| Crystal | Space group | System | Method | Remark | Result |
|---|---|---|---|---|---|
| baddeleyite-type hafnium(IV) oxide | - | (N<sub>O</sub> + N<sub>O</sub>) complex, charge +3, spin 1/2, on the O site with 3 Hf at a mean 2.08 Å and the O site with 3 Hf at a mean 2.08 Å, about C1 symmetry, nucleus: O with 4 Hf at 2.14 to 2.24 Å, 2.6 Å from the atom with the most spin | DD-PBE0 on HSE06 geometries | - | ¹⁷O isotropic hyperfine coupling constant -2.85 MHz; A<sub>dip</sub>(¹⁷O) (A∥ = A<sub>iso</sub> + 2A_dip) -1.44 MHz; ¹⁷O quadrupolar coupling constant C<sub>Q</sub> -0.92 MHz; site spin magnetisation (Voronoi-cell integration) 0.010 electrons |
| quartz (silicon(IV) oxide) | P3<sub>2</sub>21, no. 154 | Ir<sub>Si</sub> defect, charge +2, spin 1/2, about C2 symmetry, nucleus: O with 2 Si at 1.58 to 1.63 Å, 3.89 Å from the atom with the most spin, mean of 2 alike | r2SCAN on HSE06 geometries | in a test radical the isotropic part was over 25% off the all-electron value | ¹⁷O isotropic hyperfine coupling constant -0.54 MHz; A<sub>dip</sub>(¹⁷O) (A∥ = A<sub>iso</sub> + 2A_dip) -1.13 MHz |